Q: What does DD-r2SCAN give for the C-C pair (C_{Si}–C_{Si}) in beta-Si3N4 (net magnetization 0 μB (q = 0), 1 μB (q = -1), metastable geometry for q = -1) (remark: one charge is never the lowest (negative U); the pair isn't bound at some charges; such values missed their lab check)?
A: The free-to-bound emission linewidth at 0 K (electron capture in charge state 0) is 0.58 eV and the full width at half maximum of the emission band at 0 K for hole capture at charge -1 is 0.86 eV.

Q: What does DD-r2SCAN give for the vacancy-N pair (V_{As}–N_{As}) in zincblende GaAs (total magnetization (μB): 0 for q = +1, 1 for q = 0) (remark: one charge is never the lowest (negative U); such values missed their lab check)?
A: The full width at half maximum of the emission band at 0 K for hole capture at charge 0 is 0.16 eV.

Task: estimate the HISS result for a Mg monovacancy (V_{Mg}) in MgO (Fm-3m) (total magnetization (μB): 1 for q = -1, 0 for q = -2) (remark: such values missed their lab check).
Answer: free-to-bound emission linewidth at 0 K (electron capture in charge state -1) 0.78 eV

Q: What does HSE06 hybrid DFT give for Sb at the Si position (Sb_{Si}) in Si2N2O (Cmc21) (total magnetization (μB): 1 for q = 0, 0 for q = -1) (remark: such values missed their lab check)?
A: The free-to-bound emission linewidth at 0 K (electron capture in charge state 0) is 0.58 eV and the full width at half maximum of the emission band at 0 K for hole capture at charge -1 is 0.57 eV.

Q: What does HSE06 hybrid DFT give for Os at the In position (Os_{In}) in bixbyite In2O3 (Ia-3) (at the In site with 6 O neighbors (average distance 2.18 Å), spin moment 2 μB in the +3 charge state and 3 μB in the +2 charge state, with the +3 charge state in a metastable structure) (remark: such values missed their lab check)?
A: The free-to-bound emission linewidth at 0 K (electron capture in charge state +3) is 0.49 eV.

Task: estimate the HSE06 hybrid DFT result for F on O's site next to interstitial H in HfZrO4 (Pc) (on the O site with 1 Hf + 2 Zr neighbours at a mean 2.11 Å, net spin 1 μB at charge +1 and 0 μB at charge 0, in a metastable form at charge +1) (remark: one charge is never the lowest (negative U); such values missed their lab check).
Answer: free-to-bound emission linewidth at 0 K (electron capture in charge state +1) 0.63 eV

Task: estimate the HISS result for Zn at the Ge position (Zn_{Ge}) in rutile GeO2 (net magnetization 2 μB (q = 0), 1 μB (q = -1), metastable geometry for q = 0) (remark: a lower electronic state was found; such values missed their lab check).
Answer: free-to-bound emission linewidth at 0 K (electron capture in charge state 0) 0.57 eV

Q: What does DD-r2SCAN give for Nb on Hf's site next to interstitial H in monoclinic HfO2 (P21/c) (net spin 1 μB at charge -1 and 2 μB at charge -2, in a metastable form at charge -1) (remark: the pair isn't bound at some charges; the host also self-traps holes; such values missed their lab check)?
A: The full width at half maximum of the emission band at 0 K for hole capture at charge -2 is 0.56 eV.

Task: estimate the HISS result for the O self-interstitial (O_{i}) in cubic Y2O3 (Ia-3) (total magnetization (μB): 1 for q = -1, 0 for q = -2) (remark: one charge is never the lowest (negative U); the host also self-traps holes; such values missed their lab check).
Answer: full width at half maximum of the emission band at 0 K for hole capture at charge -2 0.53 eV

Q: What does HISS give for the vacancy-O pair (V_{Ga}–O_{N}) in hexagonal GaN (total magnetization (μB): 1 for q = -1, 0 for q = -2) (remark: such values missed their lab check)?
A: The free-to-bound emission linewidth at 0 K (electron capture in charge state -1) is 0.46 eV and the full width at half maximum of the emission band at 0 K for hole capture at charge -2 is 0.44 eV.

Task: estimate the DD-r2SCAN result for the C-Sc pair (C_{i}–Sc_{Si}) in 4H-SiC (P63mc) (Si_k site, net magnetic moment 0 μB when the charge is +3 and 1 μB when it is +2) (remark: the same atoms are lower as another defect; one charge is never the lowest (negative U); an unsure charge correction; such values missed their lab check).
Answer: free-to-bound emission linewidth at 0 K (electron capture in charge state +3) 0.47 eV

Task: estimate the r2SCAN meta-GGA result for Ni at the Zn position (Ni_{Zn}) in ZnTe (F-43m) (total magnetization (μB): 2 for q = 0, 1 for q = -1) (remark: such values missed their lab check).
Answer: free-to-bound emission linewidth at 0 K (electron capture in charge state 0) 0.11 eV and full width at half maximum of the emission band at 0 K for hole capture at charge -1 0.11 eV